{"formula": "rhombohedral VTaTiB6", "sg": "#160", "xc": "GGA-PBE", "cell volume per atom [Å3/atom]": 8.6}
{"formula": "K2PdBr2Cl2", "sg": "Cmmm", "xc": "r2SCAN+rVV10", "cell volume per atom [Å3/atom]": 29.9}
{"formula": "triclinic SrB8O7N4", "sg": "#1", "xc": "r²SCAN", "density [g/cm^3]": 2.68, "cohesive energy E_c [eV/atom]": 6.71}
{"formula": "HfInB", "sg": "P-3m1", "xc": "r²SCAN", "cell volume per atom [Å3/atom]": 16.3}
{"formula": "orthorhombic CrFe2O6", "sg": "#24", "xc": "GGA-PBE", "net magnetization [Bohr magnetons per atom]": 0.00}
{"formula": "tetragonal AlCeSi", "sg": "#109", "xc": "r²SCAN", "calculated band gap [eV]": 0.00}
{"formula": "rhombohedral ScCsSe2", "sg": "#166", "xc": "r2SCAN+rVV10", "ΔE for loss of solid elemental Se [eV per Se atom]": 3.31, "weight loss as selenium in the first decomposition step [%]": 7.8}
{"formula": "Rb2Tl2Al3F13", "sg": "P21/m", "xc": "r2SCAN+rVV10", "cell volume per atom [Å3/atom]": 15.5}
{"formula": "Nowotny–Juza CdLiAs", "xc": "the RPA on formation and cohesion (on PBEsol's orbitals)", "remark": "from grey As", "E_f (RPA) [eV/atom]": -0.54}
{"formula": "NaMo4O6", "sg": "P4/mbm", "xc": "r²SCAN", "ΔH_f [eV/atom]": -1.88}
{"formula": "monoclinic CrBaRb2I6", "sg": "#14", "xc": "r2SCAN+rVV10", "density [g/cm^3]": 4.33, "energy relative to competing phases [meV per atom]": 61, "cohesive energy E_c [eV/atom]": 3.07}
{"formula": "orthorhombic HfKCsTe3", "sg": "#63", "xc": "GGA-PBE", "net magnetization [Bohr magnetons per atom]": 0.00}
{"formula": "spinel Cr2MnS4", "xc": "GGA-PBE", "ΔH_f [eV/atom]": -0.72}
{"formula": "rhombohedral Cs3As2Cl9", "sg": "#160", "xc": "r2SCAN+rVV10", "cell volume per atom [Å3/atom]": 29.4}
{"formula": "orthorhombic PtNbB", "sg": "#63", "xc": "r²SCAN", "shear modulus G [GPa]": 134, "E [GPa]": 346}
{"formula": "Ce2Mn9Al8", "sg": "R-3m", "xc": "r²SCAN", "cell volume per atom [Å3/atom]": 16.6}